Relaxed structures from a DFT study of Mg on C's site next to O on C's site in C (Fd-3m)

They can include metastable forms and reference structures, such as a clean host or a free molecule. Learned potentials proposed many of the starting structures, and made any amorphous part.

A periodic cell (C254MgO), relaxed in r2SCAN:
256
Lattice="-7.1195 7.1195 7.1195 7.1195 -7.1195 7.1195 7.1195 7.1195 -7.1195" pbc="T T T"
C 7.984 6.069 -4.418
C 6.191 8.035 -4.421
C 5.338 5.334 -3.564
C 8.895 5.276 -3.523
C 5.305 8.896 -3.524
C 4.451 4.45 -2.673
C 6.238 6.222 -2.679
C 4.432 8.01 -2.654
C 8.009 4.416 -2.647
C 10.68 1.776 -1.777
C 8.899 3.542 -1.768
C 5.346 3.561 -1.784
C 3.563 5.347 -1.786
C 7.123 5.333 -1.778
C 5.343 7.121 -1.784
C 3.55 8.893 -1.772
C 6.226 0.889 -0.885
C 9.789 0.888 -0.887
C 4.461 2.676 -0.898
C 8.009 2.661 -0.883
C 9.787 4.447 -0.89
C 2.675 4.466 -0.9
C 6.233 4.451 -0.89
C 4.456 6.232 -0.895
C 2.665 8.006 -0.888
C 4.449 9.781 -0.889
C 2.669 11.539 -0.909
C 1.931 1.928 -0.182
C 3.54 0.001 0.017
C 7.117 0.002 0.004
C 10.678 0.001 0.003
C 5.337 1.782 0
C 8.898 1.777 0.004
C 0.003 3.563 0.003
C 3.59 3.596 -0.005
C 7.121 3.558 0
C 1.781 5.345 -0.004
C 5.351 5.351 -0.002
C 0 7.118 0
C 3.562 7.119 -0.002
C 1.777 8.889 -0.001
C 5.343 8.894 -0.002
C 3.563 10.66 -0.003
C 1.776 12.4 -0.029
C 6.228 -0.89 0.891
C 9.788 -0.887 0.892
C 4.443 0.891 0.901
C 8.008 0.891 0.892
C 11.567 0.892 0.892
C 2.699 2.713 0.856
C 6.231 2.673 0.891
C 9.787 2.67 0.89
C 0.887 4.457 0.887
C 4.468 4.472 0.885
C 8.01 4.45 0.889
C 2.671 6.231 0.888
C 6.237 6.235 0.887
C 0.889 8.004 0.889
C 4.453 8.005 0.888
C 2.671 9.774 0.888
C 0.881 11.529 0.881
Mg 1.123 0.922 1.122
C 7.118 -1.779 1.779
C 10.676 -1.78 1.779
O 1.838 -0.471 1.838
C 5.337 0 1.78
C 8.897 0.002 1.779
C 12.452 0.004 1.785
C 3.581 1.821 1.781
C 7.119 1.78 1.779
C 10.675 1.782 1.782
C 1.773 3.574 1.774
C 5.355 3.58 1.778
C 8.898 3.56 1.779
C -0.004 5.345 1.781
C 3.563 5.347 1.778
C 7.125 5.345 1.779
C 1.779 7.118 1.779
C 5.343 7.12 1.779
C -0.001 8.889 1.777
C 3.563 8.89 1.78
C 1.78 10.653 1.78
C -0.029 12.4 1.776
C -0.181 1.928 1.932
C 4.445 -0.889 2.663
C 8.008 -0.886 2.664
C 11.567 -0.89 2.669
C 6.229 0.892 2.67
C 9.787 0.89 2.668
C 0.856 2.714 2.7
C 4.475 2.705 2.669
C 8.009 2.668 2.667
C 11.556 2.675 2.675
C -0.9 4.466 2.676
C 2.668 4.458 2.668
C 6.239 4.459 2.668
C 9.785 4.452 2.669
C 0.888 6.231 2.671
C 4.451 6.233 2.669
C -0.888 8.006 2.665
C 2.669 8.004 2.669
C 0.888 9.774 2.671
C 4.456 9.777 2.671
C -0.909 11.539 2.669
C 2.677 11.53 2.677
C 2.815 1.082 2.815
C 8.897 -1.771 3.549
C 0.017 0.001 3.541
C -1.772 8.893 3.55
C 7.12 -3.557 3.556
C 5.336 -1.78 3.559
C 3.566 0.023 3.566
C 7.118 0 3.557
C 10.675 0.001 3.561
C 1.781 1.822 3.581
C 5.347 1.787 3.56
C 8.897 1.776 3.556
C -0.005 3.597 3.591
C 3.563 3.578 3.563
C 7.122 3.558 3.554
C 10.671 3.56 3.561
C -1.786 5.347 3.563
C 1.778 5.347 3.563
C 5.342 5.344 3.558
C -0.002 7.119 3.562
C 3.558 7.12 3.558
C 1.78 8.89 3.563
C -0.003 10.66 3.563
C 3.565 10.66 3.565
C 4.45 -2.673 4.45
C 8.012 -2.653 4.431
C 2.662 -0.889 4.446
C 6.228 -0.889 4.449
C 9.788 -0.887 4.444
C 0.901 0.891 4.443
C 8.008 0.888 4.447
C 6.233 2.671 4.449
C 9.784 2.662 4.446
C 8.01 4.44 4.439
C 6.23 6.23 4.446
C -2.654 8.01 4.432
C 4.445 8.007 4.445
C -0.889 9.781 4.449
C 6.233 -4.451 4.45
C 4.466 0.893 4.466
C -0.898 2.676 4.461
C 2.669 2.705 4.475
C -2.673 4.45 4.451
C 0.885 4.473 4.469
C 4.452 4.459 4.452
C -0.895 6.232 4.457
C 2.669 6.233 4.451
C 0.888 8.005 4.453
C 2.671 9.777 4.456
C 7.128 -5.336 5.338
C 5.342 -3.562 5.342
C 8.897 -3.527 5.306
C 3.559 -1.78 5.336
C 7.119 -1.777 5.335
C 1.78 0 5.337
C 5.345 0.001 5.345
C 8.897 -0.001 5.337
C 0 1.782 5.338
C 3.56 1.787 5.347
C 7.119 1.775 5.337
C 8.897 3.543 5.328
C -1.784 3.561 5.346
C 5.338 3.558 5.338
C -3.564 5.334 5.338
C 3.558 5.344 5.342
C 7.12 5.321 5.321
C -1.784 7.121 5.343
C 1.779 7.12 5.343
C 5.327 7.122 5.327
C -3.524 8.896 5.305
C -0.002 8.894 5.343
C 1.778 3.58 5.356
C -0.002 5.351 5.351
C 4.45 -4.451 6.233
C 8.032 -4.42 6.197
C 6.231 -2.67 6.231
C 0.891 -0.89 6.228
C 4.449 -0.889 6.228
C 8.008 -0.889 6.227
C -0.886 0.889 6.226
C 2.67 0.892 6.229
C 6.232 0.887 6.232
C 0.891 2.673 6.231
C 4.449 2.671 6.233
C 8.007 2.658 6.225
C 6.227 4.442 6.227
C -0.89 4.451 6.233
C 2.668 4.459 6.239
C -2.679 6.222 6.238
C 0.887 6.236 6.237
C 4.446 6.23 6.23
C 8.007 6.216 6.217
C -4.421 8.035 6.191
C 6.228 8.004 6.227
C 7.022 7.018 7.02
C 5.338 -5.336 7.128
C 3.557 -3.557 7.12
C 1.779 -1.78 7.118
C 5.335 -1.777 7.119
C 0.004 0.002 7.117
C 3.557 0 7.118
C 1.779 1.78 7.119
C 5.337 1.775 7.119
C 7.113 3.539 7.113
C 0 3.559 7.121
C 3.554 3.558 7.122
C -1.778 5.333 7.123
C 1.779 5.345 7.125
C 5.322 5.322 7.12
C 6.197 -4.42 8.032
C 4.431 -2.653 8.012
C 2.664 -0.886 8.008
C 6.227 -0.889 8.008
C 0.892 0.891 8.008
C 4.447 0.888 8.008
C -0.883 2.661 8.009
C 2.667 2.668 8.009
C 6.225 2.658 8.007
C -2.647 4.416 8.009
C 4.44 4.44 8.01
C 0.889 4.451 8.01
C -4.419 6.069 7.984
C 6.218 6.217 8.007
C 5.306 -3.527 8.897
C 3.549 -1.771 8.897
C 1.779 0.002 8.897
C 5.337 -0.001 8.897
C 0.004 1.777 8.898
C 3.556 1.776 8.897
C -1.768 3.542 8.899
C 5.328 3.543 8.897
C 1.779 3.56 8.898
C -3.523 5.276 8.895
C 0.892 -0.887 9.788
C 4.444 -0.887 9.788
C -0.887 0.888 9.789
C 2.668 0.89 9.786
C 0.89 2.67 9.787
C 4.446 2.662 9.784
C -0.89 4.447 9.787
C 2.669 4.452 9.785
C 1.779 -1.78 10.676
C 0.003 0.001 10.677
C 3.561 0.001 10.675
C -1.777 1.776 10.679
C 1.782 1.782 10.675
C 3.561 3.56 10.671
C 2.669 -0.89 11.566
C 0.892 0.892 11.567
C 2.675 2.675 11.556
C 1.785 0.003 12.451

A periodic cell (C254MgO), relaxed in HSE06:
256
Lattice="-7.0913 7.0913 7.0913 7.0913 -7.0913 7.0913 7.0913 7.0913 -7.0913" pbc="T T T"
C 5.311 7.095 -5.312
C 7.956 6.046 -4.403
C 6.165 8.001 -4.4
C 5.317 5.313 -3.549
C 8.861 5.254 -3.507
C 5.284 8.86 -3.509
C 4.433 4.432 -2.661
C 6.214 6.197 -2.668
C 7.977 4.397 -2.635
C 4.414 7.978 -2.642
C 7.09 1.767 -1.769
C 10.637 1.768 -1.769
C 5.325 3.546 -1.776
C 8.864 3.527 -1.76
C 3.549 5.325 -1.778
C 7.095 5.312 -1.77
C 5.323 7.092 -1.776
C 3.535 8.857 -1.764
C 6.201 0.885 -0.881
C 9.75 0.885 -0.882
C 4.443 2.665 -0.893
C 7.977 2.65 -0.879
C 2.665 4.447 -0.896
C 6.208 4.433 -0.886
C 9.749 4.429 -0.886
C 4.439 6.207 -0.89
C 2.654 7.973 -0.883
C 4.432 9.742 -0.885
C 2.659 11.492 -0.905
C 1.922 1.919 -0.18
C 3.525 0 0.018
C 7.089 0.002 0.005
C 10.635 0.001 0.004
C 5.316 1.774 0.001
C 8.863 1.769 0.005
C 0.002 3.548 0.003
C 7.093 3.544 0.001
C 3.576 3.583 -0.004
C 1.774 5.323 -0.003
C 5.33 5.33 -0.001
C 0 7.089 0.001
C 3.548 7.09 -0.002
C 1.77 8.854 0
C 5.322 8.859 -0.001
C 3.549 10.617 -0.002
C 1.769 12.35 -0.028
C 6.203 -0.887 0.889
C 9.749 -0.884 0.89
C 4.425 0.888 0.898
C 7.976 0.887 0.889
C 11.522 0.888 0.889
C 2.69 2.704 0.854
C 6.206 2.662 0.888
C 9.749 2.659 0.888
C 0.884 4.439 0.884
C 7.978 4.433 0.886
C 4.451 4.455 0.882
C 2.66 6.206 0.885
C 6.213 6.211 0.885
C 0.886 7.972 0.887
C 4.435 7.973 0.886
C 2.661 9.735 0.886
C 0.878 11.483 0.878
Mg 1.122 0.916 1.123
C 7.09 -1.773 1.773
C 10.634 -1.774 1.773
O 1.832 -0.478 1.833
C 5.316 0 1.774
C 8.862 0.002 1.773
C 3.568 1.816 1.773
C 7.091 1.773 1.773
C 10.633 1.775 1.776
C 8.863 3.546 1.772
C 1.767 3.559 1.768
C 5.335 3.566 1.772
C -0.004 5.323 1.774
C 3.549 5.325 1.771
C 7.097 5.324 1.772
C 1.772 7.089 1.773
C 5.322 7.091 1.772
C 0 8.854 1.771
C 3.548 8.855 1.773
C 1.773 10.611 1.774
C -0.029 12.35 1.77
C -0.181 1.919 1.923
C 9.749 -2.657 2.656
C 4.428 -0.886 2.653
C 7.977 -0.882 2.655
C 11.521 -0.887 2.66
C 6.204 0.888 2.66
C 9.748 0.886 2.658
C 0.853 2.704 2.691
C 4.457 2.694 2.66
C 7.977 2.657 2.657
C 11.511 2.664 2.665
C -0.896 4.447 2.665
C 2.658 4.44 2.659
C 6.214 4.441 2.658
C 9.746 4.434 2.659
C 0.884 6.206 2.661
C 4.433 6.208 2.659
C -0.884 7.973 2.655
C 2.659 7.972 2.659
C 0.885 9.735 2.662
C 4.438 9.738 2.661
C -0.905 11.492 2.66
C 2.667 11.484 2.668
C 2.804 1.078 2.805
C 7.092 -3.543 3.543
C 5.315 -1.773 3.546
C 8.862 -1.764 3.536
C 0.018 0 3.526
C 7.089 0 3.544
C 10.633 0.001 3.548
C 5.325 1.78 3.547
C 8.862 1.769 3.543
C 7.094 3.544 3.541
C 10.629 3.546 3.548
C 3.549 3.563 3.55
C -1.779 5.325 3.55
C 1.771 5.325 3.55
C 5.321 5.323 3.545
C -0.002 7.09 3.549
C 3.544 7.091 3.545
C -1.765 8.857 3.536
C 1.773 8.855 3.549
C 3.552 0.021 3.553
C 1.772 1.816 3.569
C -0.005 3.583 3.577
C -0.003 10.617 3.55
C 3.552 10.617 3.552
C 6.208 -4.433 4.433
C 4.432 -2.663 4.433
C 7.98 -2.642 4.414
C 2.652 -0.886 4.429
C 6.203 -0.886 4.432
C 9.749 -0.884 4.428
C 0.897 0.888 4.426
C 4.448 0.89 4.449
C 7.976 0.884 4.43
C -0.894 2.665 4.444
C 6.208 2.66 4.432
C 9.746 2.651 4.429
C -2.662 4.432 4.434
C 4.434 4.441 4.435
C 7.979 4.422 4.423
C -0.891 6.207 4.44
C 2.658 6.208 4.434
C 6.206 6.206 4.429
C -2.643 7.978 4.415
C 0.885 7.973 4.436
C 4.428 7.976 4.428
C -0.886 9.742 4.432
C 2.66 9.738 4.439
C 2.659 2.694 4.458
C 0.882 4.455 4.452
C 7.1 -5.314 5.317
C 5.32 -3.547 5.321
C 8.862 -3.513 5.286
C 3.545 -1.773 5.316
C 7.09 -1.771 5.315
C 1.773 0 5.317
C 5.324 0.001 5.325
C 8.862 -0.001 5.317
C 0 1.774 5.317
C 3.546 1.78 5.326
C 7.091 1.767 5.317
C -1.776 3.546 5.325
C 5.317 3.544 5.317
C 8.862 3.528 5.308
C 1.771 3.566 5.335
C -3.55 5.313 5.318
C -0.002 5.33 5.331
C 3.544 5.323 5.322
C 7.092 5.3 5.301
C -5.313 7.095 5.312
C -1.777 7.092 5.323
C 1.772 7.092 5.323
C 5.306 7.093 5.307
C -3.51 8.86 5.285
C 4.432 -4.433 6.208
C 7.999 -4.4 6.172
C 6.206 -2.659 6.206
C 0.888 -0.887 6.204
C 4.431 -0.886 6.204
C 7.976 -0.886 6.203
C -0.882 0.885 6.202
C 2.659 0.888 6.205
C 6.207 0.883 6.208
C 7.976 2.647 6.201
C 0.887 2.662 6.207
C 4.431 2.66 6.209
C -0.887 4.433 6.209
C 2.657 4.441 6.215
C 6.203 4.424 6.203
C -2.668 6.197 6.215
C 0.884 6.211 6.213
C 4.428 6.206 6.207
C 7.978 6.19 6.193
C -4.401 8.001 6.166
C 6.201 7.976 6.202
C 6.988 6.984 6.988
C 5.317 -5.314 7.101
C 3.542 -3.543 7.093
C 1.772 -1.773 7.09
C 5.314 -1.771 7.091
C 0.004 0.002 7.09
C 3.543 0 7.09
C 1.772 1.773 7.091
C 5.316 1.767 7.091
C 0 3.544 7.093
C 3.54 3.544 7.094
C 7.084 3.525 7.085
C -1.771 5.312 7.096
C 1.772 5.324 7.098
C 5.301 5.3 7.093
C 6.171 -4.4 7.999
C 4.413 -2.642 7.981
C 2.654 -0.882 7.977
C 6.202 -0.886 7.977
C 0.888 0.887 7.977
C 4.429 0.884 7.977
C 6.2 2.647 7.976
C -0.879 2.65 7.978
C 2.656 2.657 7.978
C -2.636 4.397 7.977
C 0.886 4.433 7.979
C 4.422 4.422 7.979
C -4.403 6.046 7.957
C 6.192 6.191 7.979
C 5.286 -3.513 8.863
C 3.535 -1.764 8.863
C 1.772 0.002 8.863
C 5.316 -0.001 8.863
C 0.004 1.769 8.864
C 3.542 1.769 8.863
C -1.76 3.527 8.865
C 1.772 3.546 8.864
C 5.307 3.528 8.862
C -3.508 5.254 8.862
C 0.889 -0.884 9.75
C 4.427 -0.884 9.75
C 2.658 0.886 9.749
C 0.887 2.659 9.749
C 4.429 2.651 9.747
C -0.886 4.429 9.749
C -0.883 0.885 9.751
C 1.773 -1.774 10.635
C 0.003 0.001 10.636
C 3.547 0.001 10.633
C -1.769 1.768 10.638
C 1.775 1.775 10.634
C 3.547 3.546 10.63
C 2.659 -0.887 11.521
C 0.888 0.888 11.522
C 2.665 2.664 11.512

A periodic cell (C254MgO, net moment 2 μB), relaxed in HSE06:
256
Lattice="-7.0913 7.0913 7.0913 7.0913 -7.0913 7.0913 7.0913 7.0913 -7.0913" pbc="T T T"
C 5.311 7.095 -5.312
C 7.956 6.047 -4.402
C 6.164 8.001 -4.4
C 5.317 5.313 -3.549
C 8.861 5.255 -3.508
C 5.284 8.86 -3.509
C 4.433 4.432 -2.661
C 6.214 6.197 -2.668
C 7.977 4.398 -2.635
C 4.414 7.978 -2.642
C 7.09 1.767 -1.769
C 10.637 1.768 -1.769
C 5.325 3.546 -1.776
C 8.864 3.528 -1.76
C 3.549 5.325 -1.778
C 7.095 5.312 -1.77
C 5.323 7.092 -1.776
C 3.535 8.857 -1.764
C 6.202 0.885 -0.881
C 9.75 0.885 -0.882
C 4.443 2.665 -0.893
C 7.978 2.65 -0.879
C 2.665 4.447 -0.896
C 6.208 4.433 -0.886
C 9.749 4.429 -0.885
C 4.439 6.207 -0.89
C 2.654 7.973 -0.883
C 4.431 9.742 -0.885
C 2.659 11.492 -0.905
C 1.923 1.92 -0.182
C 3.525 0.001 0.018
C 7.089 0.002 0.005
C 10.635 0.001 0.004
C 5.316 1.774 0.001
C 8.863 1.77 0.005
C 0.002 3.548 0.003
C 7.093 3.544 0.001
C 3.576 3.582 -0.005
C 1.774 5.323 -0.003
C 5.33 5.33 -0.001
C 0 7.089 0.001
C 3.548 7.09 -0.001
C 1.77 8.854 0
C 5.322 8.859 -0.001
C 3.549 10.617 -0.002
C 1.769 12.35 -0.028
C 6.203 -0.887 0.889
C 9.749 -0.884 0.89
C 4.425 0.888 0.898
C 7.976 0.887 0.889
C 11.522 0.888 0.889
C 2.69 2.704 0.853
C 6.206 2.662 0.888
C 9.749 2.659 0.888
C 0.884 4.439 0.884
C 7.978 4.433 0.886
C 4.451 4.455 0.882
C 2.66 6.206 0.885
C 6.213 6.211 0.885
C 0.886 7.972 0.887
C 4.435 7.973 0.886
C 2.661 9.735 0.886
C 0.878 11.483 0.878
Mg 1.122 0.92 1.123
C 7.09 -1.773 1.773
C 10.634 -1.774 1.773
O 1.83 -0.476 1.83
C 5.316 0 1.774
C 8.862 0.002 1.773
C 3.568 1.816 1.773
C 7.091 1.773 1.773
C 10.633 1.775 1.776
C 8.863 3.546 1.772
C 1.766 3.558 1.767
C 5.334 3.566 1.772
C -0.004 5.323 1.774
C 3.549 5.325 1.771
C 7.097 5.324 1.772
C 1.772 7.089 1.773
C 5.322 7.091 1.773
C 0 8.854 1.771
C 3.548 8.855 1.774
C 1.773 10.611 1.774
C -0.029 12.35 1.77
C -0.182 1.92 1.924
C 9.749 -2.657 2.656
C 4.428 -0.886 2.653
C 7.977 -0.882 2.655
C 11.52 -0.887 2.66
C 6.204 0.888 2.66
C 9.748 0.886 2.659
C 0.852 2.704 2.691
C 4.457 2.694 2.66
C 7.977 2.657 2.657
C 11.511 2.664 2.665
C -0.896 4.447 2.666
C 2.658 4.44 2.659
C 6.214 4.441 2.658
C 9.746 4.434 2.659
C 0.884 6.206 2.661
C 4.433 6.208 2.659
C -0.884 7.973 2.655
C 2.659 7.972 2.659
C 0.885 9.735 2.662
C 4.438 9.738 2.661
C -0.905 11.492 2.66
C 2.667 11.484 2.668
C 2.805 1.076 2.805
C 7.092 -3.543 3.543
C 5.315 -1.773 3.546
C 8.862 -1.764 3.535
C 0.017 0.001 3.526
C 7.089 0 3.544
C 10.632 0.001 3.548
C 5.325 1.78 3.547
C 8.862 1.769 3.543
C 7.094 3.544 3.541
C 10.629 3.546 3.548
C 3.549 3.563 3.55
C -1.779 5.325 3.55
C 5.321 5.323 3.545
C -0.002 7.09 3.549
C 3.544 7.091 3.545
C -1.765 8.857 3.536
C 1.773 8.855 3.549
C 3.553 0.02 3.553
C 1.772 1.816 3.569
C -0.005 3.583 3.577
C 1.771 5.325 3.55
C -0.003 10.617 3.55
C 3.552 10.617 3.552
C 6.208 -4.433 4.433
C 4.432 -2.663 4.433
C 7.98 -2.642 4.414
C 2.652 -0.886 4.429
C 6.203 -0.886 4.432
C 9.749 -0.884 4.428
C 0.897 0.888 4.426
C 4.448 0.889 4.449
C 7.976 0.884 4.43
C -0.894 2.665 4.444
C 6.208 2.66 4.432
C 9.746 2.651 4.429
C -2.662 4.432 4.434
C 4.434 4.441 4.435
C 7.979 4.422 4.423
C -0.891 6.207 4.44
C 2.658 6.208 4.434
C 6.206 6.206 4.429
C -2.643 7.978 4.415
C 0.885 7.973 4.436
C 4.428 7.976 4.429
C -0.886 9.742 4.432
C 2.66 9.738 4.439
C 2.659 2.694 4.458
C 0.882 4.455 4.452
C 7.1 -5.314 5.317
C 5.32 -3.547 5.321
C 8.862 -3.513 5.286
C 3.545 -1.773 5.316
C 7.09 -1.771 5.315
C 1.773 0 5.317
C 5.324 0.001 5.325
C 8.862 -0.001 5.317
C 0 1.774 5.317
C 3.546 1.78 5.326
C 7.091 1.767 5.317
C -1.776 3.546 5.326
C 5.317 3.544 5.318
C 8.861 3.528 5.308
C 1.771 3.566 5.335
C -3.55 5.313 5.318
C -0.002 5.33 5.331
C 3.544 5.323 5.322
C 7.092 5.3 5.301
C -5.312 7.095 5.312
C -1.777 7.092 5.323
C 1.772 7.092 5.323
C 5.307 7.093 5.307
C -3.51 8.86 5.284
C 4.432 -4.433 6.208
C 7.999 -4.4 6.172
C 6.206 -2.659 6.206
C 0.888 -0.887 6.204
C 4.431 -0.886 6.204
C 7.976 -0.886 6.203
C -0.882 0.885 6.202
C 2.659 0.888 6.205
C 6.207 0.883 6.208
C 7.976 2.647 6.201
C 0.887 2.662 6.207
C 4.431 2.66 6.209
C -0.887 4.433 6.209
C 2.657 4.441 6.215
C 6.203 4.424 6.203
C -2.668 6.197 6.215
C 0.884 6.211 6.213
C 4.429 6.206 6.207
C 7.979 6.19 6.193
C -4.401 8.001 6.165
C 6.202 7.976 6.203
C 6.988 6.984 6.989
C 5.317 -5.314 7.101
C 3.542 -3.543 7.093
C 1.772 -1.773 7.091
C 5.314 -1.771 7.091
C 0.004 0.002 7.09
C 3.543 0 7.09
C 1.772 1.773 7.091
C 5.316 1.767 7.091
C 0 3.544 7.094
C 3.54 3.544 7.094
C 7.084 3.525 7.085
C -1.771 5.312 7.096
C 1.772 5.324 7.098
C 5.301 5.3 7.093
C 6.171 -4.4 8
C 4.413 -2.642 7.981
C 2.654 -0.882 7.977
C 6.202 -0.886 7.977
C 0.888 0.887 7.977
C 4.429 0.884 7.977
C 6.2 2.647 7.976
C -0.879 2.65 7.978
C 2.656 2.657 7.978
C -2.636 4.398 7.978
C 0.886 4.433 7.979
C 4.422 4.422 7.98
C -4.403 6.046 7.957
C 6.192 6.19 7.98
C 5.285 -3.513 8.863
C 3.535 -1.764 8.863
C 1.772 0.002 8.863
C 5.316 -0.001 8.863
C 0.004 1.77 8.864
C 3.542 1.769 8.863
C -1.76 3.528 8.865
C 1.772 3.546 8.864
C 5.307 3.528 8.862
C -3.509 5.255 8.862
C 0.889 -0.884 9.75
C 4.427 -0.884 9.75
C 2.658 0.886 9.749
C 0.887 2.66 9.749
C 4.429 2.651 9.747
C -0.886 4.429 9.749
C -0.883 0.885 9.751
C 1.773 -1.774 10.635
C 0.003 0.001 10.636
C 3.547 0.001 10.633
C -1.769 1.768 10.638
C 1.775 1.775 10.634
C 3.547 3.546 10.63
C 2.659 -0.887 11.521
C 0.889 0.888 11.522
C 2.665 2.664 11.512
